compound	space group	functional	remark	result
intermetallic Ta2WMo	P4mm, tetragonal	PET-OMAD-S (machine-learned potential)	-	Hill-averaged shear modulus G_H 72.44 GPa; E_Hill 196.0 GPa; c11 340.7 GPa; c12 170.1 GPa; c13 164.5 GPa; c33 315.0 GPa
Rb2KNb3O9	P3m1	N12	-	Hill-averaged shear modulus G_H 31.10 GPa; E_Hill 84.46 GPa; c11 202.3 GPa; c12 66.81 GPa; c13 37.96 GPa; c33 203.1 GPa
AgCu3Li4Sr4O8	Pm, monoclinic	SevenNet-0 (machine-learned potential)	-	Hill-averaged shear modulus G_H 18.30 GPa; E_Hill 49.80 GPa; Γ-point frequency of the computational cell's topmost phonon branch 719.3 1/cm; formation energy referenced to the P-4m2 phases of SrLiCuO2 and SrLiAgO2 -2.079 meV per atom; Poisson's ratio (Voigt–Reuss–Hill average) 0.361; longitudinal wave velocity of the polycrystalline aggregate 4.322 km s⁻¹
intermetallic Cs3K2LiBi2	R-3m, rhombohedral	r²SCAN	-	Hill-averaged shear modulus G_H 6.46 GPa; E_Hill 16.31 GPa; c11 24.50 GPa; c12 7.72 GPa; c13 2.36 GPa; c33 29.34 GPa
Al2SSe2	Cm, monoclinic	GGA-PBEsol	doubtful: it relaxed to a cell whose proportions differ from the given one's by over 8%	Hill-averaged shear modulus G_H 20.25 GPa; E_Hill 49.96 GPa; Poisson's ratio (Voigt–Reuss–Hill average) 0.234; longitudinal wave velocity of the polycrystalline aggregate 4.121 km s⁻¹; polycrystalline transverse sound velocity 2.429 km s⁻¹; elastic-constant Debye temperature T_D 279.3 K
potassium palladium arsenide K4PdAs2	R-3m, rhombohedral	PET-OMAD-S (machine-learned potential)	-	Hill-averaged shear modulus G_H 6.17 GPa; E_Hill 16.46 GPa; c11 25.98 GPa; c12 12.71 GPa; c13 9.80 GPa; c33 32.33 GPa
intermetallic Nb2MoGa2	P4/mbm, tetragonal	SevenNet-0 (machine-learned potential)	-	Hill-averaged shear modulus G_H 23.77 GPa; E_Hill 68.17 GPa; c11 188.5 GPa; c12 186.4 GPa; c13 145.7 GPa; c33 213.2 GPa
Y2SiGeO7	P43, tetragonal	GGA-PBEsol	-	Hill-averaged shear modulus G_H 60.63 GPa; E_Hill 159.9 GPa; Γ-point frequency of the computational cell's topmost phonon branch 959.7 1/cm; formation energy referenced to the P43212 phases of Y2Ge2O7 and Y2Si2O7 1.441 meV per atom; Poisson's ratio (Voigt–Reuss–Hill average) 0.319; longitudinal wave velocity of the polycrystalline aggregate 6.961 km s⁻¹
cesium rubidium niobium nitride CsRbNb2N4	F-43m, cubic	BEEF-vdW	-	Hill-averaged shear modulus G_H 30.07 GPa; E_Hill 81.55 GPa; c11 119.0 GPa; c12 81.88 GPa; c44 41.57 GPa; Γ-point frequency of the computational cell's topmost phonon branch 1041 1/cm
intermetallic Pd3Ag8	C2/m, monoclinic	EAM (force field)	-	Hill-averaged shear modulus G_H 36.34 GPa; E_Hill 98.53 GPa; Poisson's ratio (Voigt–Reuss–Hill average) 0.355; longitudinal wave velocity of the polycrystalline aggregate 3.844 km s⁻¹; polycrystalline transverse sound velocity 1.821 km s⁻¹; elastic-constant Debye temperature T_D 240.7 K
indium gallium selenide InGaSe2	C2/m, monoclinic	MACE-MPA-0+D3(BJ) (machine-learned potential)	-	Hill-averaged shear modulus G_H 16.93 GPa; E_Hill 43.47 GPa; Poisson's ratio (Voigt–Reuss–Hill average) 0.283
CaFe2Si2	Fmmm	PET-OMat-S (machine-learned potential)	-	Hill-averaged shear modulus G_H 60.53 GPa; E_Hill 150.2 GPa; Poisson's ratio (Voigt–Reuss–Hill average) 0.241; longitudinal wave velocity of the polycrystalline aggregate 6.284 km s⁻¹; polycrystalline transverse sound velocity 3.673 km s⁻¹; elastic-constant Debye temperature T_D 487.5 K
InAl4GaP3Sb3	Pm, monoclinic	GGA-PBEsol	-	Hill-averaged shear modulus G_H 34.39 GPa; E_Hill 87.51 GPa; Γ-point frequency of the computational cell's topmost phonon branch 419.2 1/cm; formation energy referenced to the Pmm2 phases of GaAl5P3Sb3 and GaIn5P3Sb3 5.478 meV per atom; Poisson's ratio (Voigt–Reuss–Hill average) 0.273; empirical Vickers hardness estimate 5.192 GPa
Cu4C4N4Se3S	Cm, monoclinic	PET-OMAD-S (machine-learned potential)	-	Hill-averaged shear modulus G_H 15.57 GPa; E_Hill 42.10 GPa; Γ-point frequency of the computational cell's topmost phonon branch 2174 1/cm; formation energy referenced to the P63mc phases of CuCNS and CuCNSe 2.220 meV per atom; Poisson's ratio (Voigt–Reuss–Hill average) 0.352; longitudinal wave velocity of the polycrystalline aggregate 4.394 km s⁻¹
Ag3PSe4	Pmn21, orthorhombic	GGA-PBEsol	-	Hill-averaged shear modulus G_H 12.20 GPa; E_Hill 33.71 GPa; Poisson's ratio (Voigt–Reuss–Hill average) 0.382; longitudinal wave velocity of the polycrystalline aggregate 3.269 km s⁻¹; polycrystalline transverse sound velocity 1.429 km s⁻¹; elastic-constant Debye temperature T_D 168.2 K
intermetallic PtNi8	I4/mmm, tetragonal	PET-OMat-S (machine-learned potential)	-	Hill-averaged shear modulus G_H 90.32 GPa; E_Hill 236.4 GPa; c11 350.0 GPa; c12 103.2 GPa; c13 167.1 GPa; c33 281.3 GPa
thallium copper sulfide TlCuS	P4/nmm, tetragonal	rVV10	-	Hill-averaged shear modulus G_H 8.89 GPa; E_Hill 24.61 GPa; c11 62.56 GPa; c12 18.74 GPa; c13 30.96 GPa; c33 36.61 GPa
intermetallic Ti4InAg5Al6	Fmmm, orthorhombic	MACE-MPA-0 (machine-learned potential)	-	Hill-averaged shear modulus G_H 55.27 GPa; E_Hill 140.6 GPa; Γ-point frequency of the computational cell's topmost phonon branch 310.0 1/cm; formation energy referenced to the Pmmm phases of Ti2Ag3Al3 and Ti2In3Al3 -28.9 meV per atom; Poisson's ratio (Voigt–Reuss–Hill average) 0.272; longitudinal wave velocity of the polycrystalline aggregate 5.304 km s⁻¹
intermetallic RhPdZnGa	P4mm, tetragonal	SevenNet-l3i5 (machine-learned potential)	-	Hill-averaged shear modulus G_H 18.33 GPa; E_Hill 52.91 GPa; c11 172.6 GPa; c12 166.0 GPa; c13 150.4 GPa; c33 153.2 GPa
strontium calcium oxide Sr2CaO3	P-3m1, trigonal	SevenNet-l3i5+D3(BJ) (machine-learned potential)	-	Hill-averaged shear modulus G_H 59.92 GPa; E_Hill 147.4 GPa; c11 165.6 GPa; c12 51.12 GPa; c13 54.77 GPa; c33 166.2 GPa
SrCrMn2F8	Cmmm	SevenNet-l3i5 (machine-learned potential)	not the ground state	Hill-averaged shear modulus G_H 20.43 GPa; E_Hill 55.52 GPa; Poisson's ratio (Voigt–Reuss–Hill average) 0.358; longitudinal wave velocity of the polycrystalline aggregate 5.030 km s⁻¹; polycrystalline transverse sound velocity 2.363 km s⁻¹; elastic-constant Debye temperature T_D 319.8 K
intermetallic Fe2CoNi5	Cmmm, orthorhombic	PET-OMat-S (machine-learned potential)	-	Hill-averaged shear modulus G_H 95.45 GPa; E_Hill 242.1 GPa; Γ-point frequency of the computational cell's topmost phonon branch 279.3 1/cm; formation energy referenced to the Cmmm phases of Co3Ni5 and Fe3Ni5 -34.89 meV per atom; Poisson's ratio (Voigt–Reuss–Hill average) 0.268; longitudinal wave velocity of the polycrystalline aggregate 5.865 km s⁻¹
InGa3As2Sb2	Cm	PET-OMat-S (machine-learned potential)	-	Hill-averaged shear modulus G_H 28.57 GPa; E_Hill 71.50 GPa; Poisson's ratio (Voigt–Reuss–Hill average) 0.251; empirical Vickers hardness estimate 4.314 GPa
Ba2SO5	C2, monoclinic	MACE-MPA-0 (machine-learned potential)	doubtful: the cell is unstable against strain in DFT	Hill-averaged shear modulus G_H 14.53 GPa; E_Hill 39.87 GPa; Poisson's ratio (Voigt–Reuss–Hill average) 0.372; longitudinal wave velocity of the polycrystalline aggregate 4.069 km s⁻¹; polycrystalline transverse sound velocity 1.837 km s⁻¹; elastic-constant Debye temperature T_D 232.6 K